A nanosheet of FePTe3 (#12) (2L) was studied in rev-vdW-DF2 (remark: doubtful), where its cleavage energy equals 0.42 J m-2.
Within DFT-PBEsol, the point defect Ti_Nb in 1:2 ordered perovskite barium magnesium niobate (dopant: Ti, 25%) (remark: doubtful: the cells may be in different spin or electronic states, so their differences needn't come from the stated change) is found to have a total spin moment per cell of 0.500 μB and a max. atomic spin moment ms of 0.075 μB.
Within DFT-PBEsol, ordered SrHf0.5Ti0.5O3 (#87) (remark: doubtful: the cell and its end members may not have kept one structure) is found to have an energy of mixing ΔE_mix (reference states: SrHfO3 and SrTiO3, both in space group I4/mcm) of 8.779 meV atom⁻¹.
A nanosheet of MgFeClI2Br was studied in LAK (remark: doubtful), where its calculated E_gap equals 0.59 eV.
The point defect V_Ag⁰ in lithium silver gold oxide (Li2AgAuO2) (#69) (supercell size: 36 atoms, reference: pure elements) was studied in DFT-r2SCAN (remark: doubtful: it includes the strain energy of another functional's geometry), where its defect formation enthalpy ΔHf equals 1.09 eV.
Within HSE06@PBE, a (010) slab of ordered Mg0.5Zn0.5O (#26) (slab thickness = 5.6 Å) is found to have an ionization potential (IP) of 6.74 eV.
Within PET-OMat-S (machine-learned potential), a neutral C vacancy in HfZrCO (R3m) (28-atom cell, from the pure elements) is found to have a defect formation enthalpy ΔHf of 2.96 eV.
A (0001) slab of Ag3Cd intermetallic (#194) (slab thickness = 4.8 Å) was studied in SevenNet-0 (machine-learned potential), where its γ_surf equals 0.64 J m-2.
ReMoP2I2 (#26) was studied in r2SCAN+D3(BJ), where its cell volume per atom equals 22.4 Å³/atom.
cobalt titanium tin oxide (Co2TiSnO6) (#146) was studied in DFT (LDA) (remark: doubtful: it includes the strain energy of another functional's geometry), where its formation energy from the elements equals -1.89 eV per atom.
In experiments on PbSe (Fm-3m), the electron affinity is 4.2 eV. A (001) slab of rock-salt lead selenide (slab thickness = 12.4 Å) was studied in DFT-PBE, where its electron affinity χ equals 3.59 eV.
Experiment gives CdS (P63mc) an electron affinity of 4.5 eV (n-type). A (11-20) slab of hexagonal cadmium sulfide (slab thickness = 6.3 Å) was studied in DFT (LDA), where its electron affinity χ equals 4.12 eV.
Within MACE-MPA-0 (machine-learned potential), TaNb2AsP2 (#8) is found to have a cell volume per atom of 16.2 Å³/atom.
The (110) surface of PtNi3Al4 (P4/mmm) (6.1 Å film) was studied in DFT (LDA), where its workfunction equals 4.83 eV.
A (11-20) slab of Nb2CN (#166) (slab thickness = 4.7 Å) was studied in DFT-PBEsol, where its N(E) within ~0.2 eV of EF equals 0.566 states/eV per atom.
SnSiO4 (Cmmm) was studied in DFT-PBEsol, where its lattice parameter along the a axis equals 6.280 angstrom, its lattice constant b equals 6.438 angstrom and its lattice constant c equals 2.957 angstrom.